Calculations on TiCl4 adsorbed on Al-terminated Al3Ti(110) with detailed balance with unit sticking on RPBE//rev-vdW-DF2 (remark: the same calculation in rev-vdW-DF2 missed its lab check on binding energies) yield a log10 of the desorption rate constant in s⁻¹ (200 °C) of 6.7, a log10 of the desorption rate constant in s⁻¹ (300 °C) of 8.5 and a log10 of the desorption rate constant in s⁻¹ (400 °C) of 9.7.
Calculations on HF(ads) on IrSi(011) (b < a < c setting) with outermost Si layer with detailed balance with unit sticking on optB88-vdW//rev-vdW-DF2 (remark: the same calculation in rev-vdW-DF2 missed its lab check on binding energies) yield a log10 of the desorption rate constant in s⁻¹ (200 °C) of 10.8, a log10 of the desorption rate constant in s⁻¹ (300 °C) of 11.2 and a log10 of the desorption rate constant in s⁻¹ (400 °C) of 11.6.
Calculations on surface-bound TaI₄ on silicon-terminated TaSi₂(101̄2) with detailed balance with unit sticking on rev-vdW-DF2 (remark: this method missed its lab check on binding energies) yield a log10 of the desorption rate constant in s⁻¹ (200 °C) of -21.6, a log10 of the desorption rate constant in s⁻¹ (300 °C) of -14.7 and a log10 of the desorption rate constant in s⁻¹ (400 °C) of -9.9.
Calculations on SiF₂I₂ on Si-terminated C54-TiSi₂(111) with detailed balance with unit sticking on rev-vdW-DF2 (remark: this method missed its lab check on binding energies) yield a log10 of the desorption rate constant in s⁻¹ (200 °C) of 12.8, a log10 of the desorption rate constant in s⁻¹ (300 °C) of 13.4 and a log10 of the desorption rate constant in s⁻¹ (400 °C) of 13.8.
With detailed balance with unit sticking on r2SCAN+rVV10//rev-vdW-DF2, we obtain for cyclo-CH(SiCl₃)CHCHCHCH_ads at the Ni/Si-terminated NiSi(111) surface (remark: the same calculation in rev-vdW-DF2 missed its lab check on binding energies) a log10 of the desorption rate constant in s⁻¹ (200 °C) of -4.0, a log10 of the desorption rate constant in s⁻¹ (300 °C) of 0.1 and a log10 of the desorption rate constant in s⁻¹ (400 °C) of 3.0.
With detailed balance with unit sticking on optB88-vdW//rev-vdW-DF2, we obtain for surface-bound HF on silicon-terminated NbSi₂(101̄2) (remark: the same calculation in rev-vdW-DF2 missed its lab check on binding energies) a log10 of the desorption rate constant in s⁻¹ (200 °C) of 11.7, a log10 of the desorption rate constant in s⁻¹ (300 °C) of 12.0 and a log10 of the desorption rate constant in s⁻¹ (400 °C) of 12.2.
With detailed balance with unit sticking on rev-vdW-DF2, we obtain for Al(hfac)(CH3)2 adsorbed on Ru(0001) (hfac: hexafluoroacetylacetonate) (remark: this method missed its lab check on binding energies; some starts fell apart, so it may be short-lived) a log10 of the desorption rate constant in s⁻¹ (200 °C) of -8.3, a log10 of the desorption rate constant in s⁻¹ (300 °C) of -3.2 and a log10 of the desorption rate constant in s⁻¹ (400 °C) of 0.4.
With detailed balance with unit sticking on r2SCAN+rVV10//rev-vdW-DF2, we obtain for Al(EtCp)(CH3)2 adsorbed on Al/Ir-terminated IrAl(110) (remark: the same calculation in rev-vdW-DF2 missed its lab check on binding energies) a log10 of the desorption rate constant in s⁻¹ (200 °C) of -17.9, a log10 of the desorption rate constant in s⁻¹ (300 °C) of -11.0 and a log10 of the desorption rate constant in s⁻¹ (400 °C) of -6.2.
Calculations on cyclo[C(CHCH₂)CHCHCHCHCH]* on Mo(321) with detailed balance with unit sticking on rev-vdW-DF2 (remark: this method missed its lab check on binding energies) yield a log10 of the desorption rate constant in s⁻¹ (200 °C) of -22.8, a log10 of the desorption rate constant in s⁻¹ (300 °C) of -15.4 and a log10 of the desorption rate constant in s⁻¹ (400 °C) of -10.2.
With detailed balance with unit sticking on rev-vdW-DF2, we obtain for ZrI3 adsorbed on Si-terminated ZrSi2(021) (axes c < a < b) (remark: this method missed its lab check on binding energies) a log10 of the desorption rate constant in s⁻¹ (200 °C) of -24.2, a log10 of the desorption rate constant in s⁻¹ (300 °C) of -16.9 and a log10 of the desorption rate constant in s⁻¹ (400 °C) of -11.7.
With detailed balance with unit sticking on r2SCAN+rVV10//rev-vdW-DF2, we obtain for WOF₄ on Si-terminated tetragonal WSi₂(112) (remark: the same calculation in rev-vdW-DF2 missed its lab check on binding energies) a log10 of the desorption rate constant in s⁻¹ (200 °C) of 10.1, a log10 of the desorption rate constant in s⁻¹ (300 °C) of 11.1 and a log10 of the desorption rate constant in s⁻¹ (400 °C) of 11.7.
With detailed balance with unit sticking on optB88-vdW//rev-vdW-DF2, we obtain for CH2CHCCH adsorbed on Si-terminated hexagonal MoSi2(10-11) (remark: the same calculation in rev-vdW-DF2 missed its lab check on binding energies) a log10 of the desorption rate constant in s⁻¹ (200 °C) of -15.5, a log10 of the desorption rate constant in s⁻¹ (300 °C) of -9.3 and a log10 of the desorption rate constant in s⁻¹ (400 °C) of -4.9.
Calculations on Al(N(CH3)2)2(CH3) adsorbed on Al-terminated γ-TiAl(110) with detailed balance with unit sticking on optB88-vdW//rev-vdW-DF2 (remark: the same calculation in rev-vdW-DF2 missed its lab check on binding energies) yield a log10 of the desorption rate constant in s⁻¹ (200 °C) of -7.1, a log10 of the desorption rate constant in s⁻¹ (300 °C) of -2.3 and a log10 of the desorption rate constant in s⁻¹ (400 °C) of 1.1.
Calculations on AlCl adsorbed on Al/Co-terminated CoAl(110) with detailed balance with unit sticking on RPBE//rev-vdW-DF2 (remark: the same calculation in rev-vdW-DF2 missed its lab check on binding energies) yield a log10 of the desorption rate constant in s⁻¹ (200 °C) of -11.5, a log10 of the desorption rate constant in s⁻¹ (300 °C) of -6.7 and a log10 of the desorption rate constant in s⁻¹ (400 °C) of -3.4.
Calculations on adsorbed SiI₃N(C(CH₃)(NCH₃))(CH₃) on δ-Ni₂Si(100) (Ni termination, lattice parameters b < a < c) with detailed balance with unit sticking on r2SCAN+rVV10//rev-vdW-DF2 (remark: the same calculation in rev-vdW-DF2 missed its lab check on binding energies; a lower, chelated state may have been missed; some starts fell apart, so it may be short-lived) yield a log10 of the desorption rate constant in s⁻¹ (200 °C) of -2.6, a log10 of the desorption rate constant in s⁻¹ (300 °C) of 1.4 and a log10 of the desorption rate constant in s⁻¹ (400 °C) of 4.1.
Calculations on Mo(PF₃)₆ bound to the (001) face of β-Mo₂N terminated by both molybdenum and nitrogen with detailed balance with unit sticking on r2SCAN+rVV10//rev-vdW-DF2 (remark: the same calculation in rev-vdW-DF2 missed its lab check on binding energies) yield a log10 of the desorption rate constant in s⁻¹ (200 °C) of 9.1, a log10 of the desorption rate constant in s⁻¹ (300 °C) of 10.5 and a log10 of the desorption rate constant in s⁻¹ (400 °C) of 11.6.